{"formula": "In3Hg2", "sg": "I-43d", "xc": "r²SCAN, harmonic", "lowest Γ-point optical phonon frequency (r2SCAN, negative if imaginary) [cm^-1]": -13, "highest q = 0 phonon frequency from the analytic part of the r2SCAN dynamical matrix [cm^-1]": 122, "lowest wavenumber of the cell-doubling phonons calculated with r2SCAN (negative if imaginary) [cm^-1]": -13, "highest frequency in the r²SCAN phonon dispersion [cm^-1]": 123}